Calculated properties

SrCaZn2O4 (Pmn2_1, No. 31)
functional: r2SCAN
me*: 0.35 m₀

Si8Se3S (Cm, No. 8)
functional: BEEF-vdW
remark: doubtful: the gap is so narrow that the bands may be inverted
me*: 0.33 m₀